Crystal & Space group & System & Method & Remark & Energy barrier [eV] \\
\hline
tetragonal copper dialuminide (CuAl2) & I4/mcm & exchange of a host Cu atom with a neighboring Cu vacancy, jump vector (-0.5, -0.5, 0) in fractional coordinates, jump length 4.24 Å & RPBE & not checked against measurements; the jump passes through an intermediate minimum & 2.00 \\